Formula & Symmetry & Case & Theory & Remark & Result \\
\hline
Sn3GeO8 & I-42m & - & HSE06@PBE & - & theoretical VBM–CBM gap 2.6 eV \\
trigonal InScAl$_{2}$N$_{4}$ & P3m1 & (10-10) in-plane biaxial strain of +1% & HSE06 hybrid DFT & doubtful: it includes the strain energy of another functional's geometry & E$_{strain}$ 6.935 meV/atom \\
hexagonal WO$_{3}$ & P6/mmm & - & GGA-PBEsol & - & ΔE relative to P4/ncc 18.53 meV/atom \\
tetragonal Ba$_{2}$RuNbO$_{6}$ & P4/mmm & (001) in-plane biaxial strain of +3% & RPBE & - & electronic density of states near the Fermi level (within about 0.2 eV) 0.281 states/eV per atom; spin polarization near E$_{F}$ -51.52 %; largest local magnetic moment (spin contribution) 0.809 Bohr magnetons \\
cubic Ba$_{2}$LaFeO$_{6}$ & Fm-3m & - & PET-OMat-S (machine-learned potential) & - & volume per atom 15 Å^3/atom \\
tetragonal ZrO$_{2}$ & P4$_{2}$/nmc & uniaxially strained by +0.8% along [100] & PET-OMAD-S (machine-learned potential) & - & E$_{strain}$ 0.512 meV/atom; uniaxial stress (tension positive) 1.883 GPa \\
orthorhombic MnFeCo$_{2}$Ni$_{4}$ & Pmm2 & uniaxially strained by -1% along [100] & GGA-PBE & - & electronic density of states near the Fermi level (within about 0.2 eV) 0.982 states/eV per atom; spin polarization near E$_{F}$ -28.13 %; largest local magnetic moment (spin contribution) 3.045 Bohr magnetons; E$_{strain}$ 0.634 meV/atom; uniaxial stress (tension positive) -1.343 GPa \\
AuCu3-type ScIn3 & Pm-3m & - & GGA-PBE & doubtful & average band velocity magnitude at E$_{F}$ 5.786 10⁵ m/s \\
trigonal W$_{2}$Se$_{3}$Te & P3m1 & pressure: 8 GPa & GW (G₀W₀@PBEsol) & - & theoretical VBM–CBM gap 0.8 eV \\
orthorhombic InGa$_{3}$P$_{3}$Sb & Pmm2 & - & r2SCAN meta-GGA & doubtful: it includes the strain energy of another functional's geometry & formation energy -0.3 eV/atom \\
orthorhombic TiW & Cmmm & ε = +3% along [010], all other strain components zero & EAM (force field) & - & E$_{strain}$ 14.06 meV/atom; uniaxial stress (tension positive) 8.712 GPa \\
monoclinic Ag$_{2}$GeO$_{2}$ & C2/c & - & GGA-PBEsol & - & theoretical smallest direct gap 1.388 eV \\